Computed values

DFT-LDA run on GeSi9 in Cm, neutral Si interstitial, 30-atom cell, Si-rich (remark: doubtful: it includes the strain energy of another functional's geometry) finished: defect formation energy = 3.31 eV
PET-OMAD-S (machine-learned potential) run on rhombohedral CdZn4S4Se in R3m, no. 160 finished: energy of formation = -0.73 eV per atom
r2SCAN meta-GGA run on (10-10) hexagonal rhenium diboride surface, 10.1-Å-thick slab finished: theoretical band gap = 0.00 eV
r2SCAN meta-GGA run on Hf2S2TeSe, sheet finished: theoretical band gap = 0.36 eV
rigid-ion Morse (force field) run on rock-salt ZnO in Fm-3m, (001) surface, 4.3 Å film finished: surface energy = 0.99 J/m²
DFT (PBEsol) run on (100) monoclinic CoPdGeSi surface in P2_1, no. 4, 9.4-Å-thick slab finished: work function = 4.64 eV
DFT-LDA run on ZnCdO2 in P4/mmm finished: density of states within about 0.4 eV of the Fermi level = 0.130 states/eV per atom, shear modulus (Hill average) = 68.33 GPa, Young's modulus (Hill average) = 182.3 GPa, energy of mixing from CdO and ZnO in the Fm-3m structure = 122.7 meV/atom, Poisson's ratio (Hill average) = 0.334, longitudinal speed of sound in a polycrystal = 5.925 km/s
PBE+D3(BJ) run on BiTeCl in P63mc, sheet, 1 layer finished: cleavage energy = 0.30 J/m²
HSE06+D3(BJ) run on (100) monoclinic Lu4S5O surface in C2, no. 5, 14.7-Å-thick slab finished: theoretical band gap = 3.55 eV
DFT (PBEsol) run on monoclinic SnSiO4 in P2, no. 3, point defect V_O^× (site 4 of 6), 36-site supercell finished: mean outward shift of the defect site's first shell of neighbours = -0.152 Å, largest shift of a host atom = 1.727 Å
DFT (PBE) run on (11-20) rhombohedral Al2PAs surface in R3m, no. 160, 9.9-Å-thick slab finished: theoretical band gap = 0.89 eV
r2SCAN meta-GGA run on MgCd2ZnO4 in Pm finished: lattice constant a = 5.480 Å, lattice constant b = 3.396 Å, lattice constant c = 6.007 Å
PBE+D3(BJ) run on trigonal TiPtSe4 (titanium platinum selenide) in P-3m1, no. 164, point defect V_Ti^×, 24-site supercell finished: mean outward shift of the defect site's first shell of neighbours = -0.025 Å, largest shift of a host atom = 0.079 Å
DFT (PBE) run on monoclinic Al5InN6 (aluminum indium nitride) in C2/m, no. 12 finished: density = 4.989 g/cm³, mean distance to the nearest neighbour = 2.049 Å, lattice constant a = 15.44 Å, lattice constant b = 2.959 Å, lattice constant c = 5.155 Å, β of the conventional cell = 109.4 °
PET-OMat-S+D3(BJ) (machine-learned potential) run on monoclinic Li2CoAlO4 (lithium cobalt aluminum oxide) in C2/m, no. 12 finished: volume = 7.9 Å³ per atom
MACE-MPA-0 (machine-learned potential) run on rhombohedral Li16Ta2P8O in R-3, no. 148 finished: volume = 15.9 Å³ per atom
DFT (PBE) run on orthorhombic tridymite (SiO2) in C2221, (110) surface, 13.0 Å film finished: electron affinity = 4.72 eV [experiment: SiO2 (phase not stated): electron affinity 0.9 eV]
DFT (PBEsol) run on orthorhombic intermetallic CuNi3Sn2 in Immm, no. 71 finished: density of states within about 0.2 eV of the Fermi level = 0.640 states/eV per atom
DFT (PBEsol) run on hexagonal gallium monophosphide, point defect Hg_Ga, sublattice concentration 1/18 finished: lattice constant a = 3.837 Å, lattice constant c = 6.358 Å, mean distance from the doped site to its 4 nearest neighbours = 2.483 Å, change in volume per atom = 1.019 %
r2SCAN meta-GGA run on (110) monoclinic intermetallic AgCu2Al3 surface in P2/m, no. 10, 4.8-Å-thick slab (remark: doubtful) finished: work function = 4.49 eV
PET-OMat-S+D3(BJ) (machine-learned potential) run on cubic AlGa3P4 (aluminum gallium phosphide) in P-43m, no. 215, point defect V_P^×, 32-atom cell, chemical potentials of the pure elements finished: defect formation energy = 3.41 eV
MACE-MPA-0 (machine-learned potential) run on tetragonal PbGeTi2O6 in I4mm, no. 107 finished: highest zone-centre vibration of the computed cell = 831.3 cm⁻¹
RPBE run on orthorhombic Ba2ScTaO6 (barium scandium tantalum oxide) in Amm2, no. 38, point defect P_O (next to 2 Ta), 16.7% P doping finished: net spin moment of the cell = 1 μB, largest spin moment on one atom = 0.323 μB
DFT (PBEsol) run on (11-20) trigonal SnSiGe2 surface in P3m1, no. 156, 4.1-Å-thick slab passivated with hydrogen finished: distance between the film's outermost nuclei other than H = 2.152 Å, shortest distance between two atoms other than H = 2.385 Å